* film of Bi2SiO5(100) on WO3(001): r2SCAN+rVV10 with HSE06 band edges (remark: this method missed its lab check) CBO (Bi2SiO5 relative to WO3) 2.22 eV
* film of Bi2O3(010) on GdNbO4(010): r2SCAN+rVV10 with HSE06 band edges (remark: 4f levels left out; this method missed its lab check) CBO (Bi2O3 relative to GdNbO4) -0.62 eV
* film of RbH(110) on Bi2O2Te(103): r2SCAN+rVV10 with HSE06 band edges CBO (RbH relative to Bi2O2Te) 1.93 eV
* film of Ag2BaSnS4(001) on PbSe(100): r2SCAN+rVV10 with HSE06 band edges (remark: this method missed its lab check) CBO (Ag2BaSnS4 relative to PbSe) 0.70 eV
* film of ZnGa2O4(100) on AgCl(100): r2SCAN+rVV10 with HSE06 band edges (remark: this method missed its lab check) CBO (ZnGa2O4 relative to AgCl) 0.41 eV
* film of Ge(100) on Pb2ZrTiO6(110) [perovskite (100)]: r2SCAN+rVV10 with HSE06 band edges (remark: this method missed its lab check) CBO (Ge relative to Pb2ZrTiO6) 0.50 eV
* Fm-3m PbTe(110) on Pm-3m LaAlO3(110): r2SCAN+rVV10 with HSE06 band edges (remark: this method missed its lab check) CBO (PbTe relative to LaAlO3) -1.88 eV
* film of CaO2(001) on cubic ZnS(100): r2SCAN+rVV10 with HSE06 band edges (remark: this method missed its lab check) CBO (CaO2 relative to ZnS) 0.24 eV
* Fd-3m Ge(110) on P-4m2 Ga2AsP(112) [zincblende (110)], fit 2: r2SCAN+rVV10 with dielectric-dependent hybrid r2SCAN band edges (remark: not checked against measurements) CBO (Ge relative to Ga2AsP) -0.40 eV
* Cmcm MgTi2O5(001) on Fm-3m PbS(111): r2SCAN+rVV10 with HSE06 band edges (remark: this method missed its lab check) CBO (MgTi2O5 relative to PbS) 1.52 eV
* film of cubic GeTe(110) on CaZrO3(001): r2SCAN+rVV10 with HSE06 band edges (remark: this method missed its lab check) CBO (GeTe relative to CaZrO3) -1.41 eV
* film of PbCl2(001) on La2SiO5(100): r2SCAN+rVV10 with HSE06 band edges (remark: this method missed its lab check) CBO (PbCl2 relative to La2SiO5) -1.99 eV
* film of rhombohedral LaAlO3(11-20) on PbS(110): r2SCAN+rVV10 with HSE06 band edges (remark: this method missed its lab check) CBO (LaAlO3 relative to PbS) 2.43 eV
* P63mc CdS(10-10) on Fm-3m PbSe(100): r2SCAN+rVV10 with HSE06 band edges (remark: this method missed its lab check) CBO (CdS relative to PbSe) 0.45 eV
* film of In4Te3(010) on PbSe(100): r2SCAN+rVV10 with HSE06 band edges (remark: this method missed its lab check) CBO (In4Te3 relative to PbSe) 0.52 eV
* film of PbS(111) on GaGeTe(0001): r2SCAN+rVV10 with HSE06 band edges CBO (PbS relative to GaGeTe) 0.05 eV
* film of AgCoO2(0001) on BaAl2O4(0001): r2SCAN+rVV10 with HSE06 band edges (remark: this method missed its lab check) CBO (AgCoO2 relative to BaAl2O4) -0.18 eV
* film of CeO2(111) on CrGeTe3(0001): r2SCAN+rVV10 with HSE06 band edges (remark: this method missed its lab check) CBO (CeO2 relative to CrGeTe3) 1.26 eV
* film of PbSe(100) on RbCl(100): r2SCAN+rVV10 with HSE06 band edges (remark: this method missed its lab check) CBO (PbSe relative to RbCl) -3.10 eV
* film of Ge(100) on MgGeP2(001): r2SCAN+rVV10 (remark: this method missed its lab check) CBO (Ge relative to MgGeP2) -0.27 eV
* film of Bi2GeO5(100) on La3TaO7(100): r2SCAN+rVV10 with HSE06 band edges (remark: this method missed its lab check) CBO (Bi2GeO5 relative to La3TaO7) -1.43 eV
* Pna21 BiInO3(100) on Fd-3m Ge(110): r2SCAN+rVV10 with HSE06 band edges CBO (BiInO3 relative to Ge) 0.56 eV
* film of NbFeSb(110) on PbBi2S4(001): r2SCAN+rVV10 with HSE06 band edges (remark: this method missed its lab check) CBO (NbFeSb relative to PbBi2S4) 0.83 eV
* film of AlP(110) on Bi2O2Se(103): r2SCAN+rVV10 with HSE06 band edges CBO (AlP relative to Bi2O2Se) 1.26 eV
* film of PbS(100) on tetragonal ZrO2(001): r2SCAN+rVV10 with HSE06 band edges (remark: this method missed its lab check) CBO (PbS relative to ZrO2) -0.94 eV
* film of PbSe(110) on CaF2(110): r2SCAN+rVV10 with HSE06 band edges (remark: this method missed its lab check) CBO (PbSe relative to CaF2) -4.19 eV
* film of Si2CN4(100) on PbSe(110): r2SCAN+rVV10 with HSE06 band edges (remark: this method missed its lab check) CBO (Si2CN4 relative to PbSe) 3.58 eV
* film of CeO2(111) on Bi2GeTe4(0001): r2SCAN+rVV10 with HSE06 band edges (remark: this method missed its lab check) CBO (CeO2 relative to Bi2GeTe4) 1.15 eV
* film of Bi2Se3O10(100) on Si3Ge(110) [diamond structure (100)]: r2SCAN+rVV10 with HSE06 band edges (remark: this method missed its lab check) CBO (Bi2Se3O10 relative to Si3Ge) 2.11 eV
* C2/m Ga4GeO8(001) on Fm-3m PbS(100): r2SCAN+rVV10 with HSE06 band edges (remark: this method missed its lab check) CBO (Ga4GeO8 relative to PbS) -0.47 eV
* film of AgGaS2(101) on MgGeP2(101), lattice match 2: r2SCAN+rVV10 with dielectric-dependent hybrid r2SCAN band edges (remark: this method missed its lab check) CBO (AgGaS2 relative to MgGeP2) -0.17 eV
* film of GaAs(111)B on GaP(111)A, lattice match 4: r2SCAN+rVV10 with HSE06 band edges (remark: not checked against measurements) CBO (GaAs relative to GaP) -0.34 eV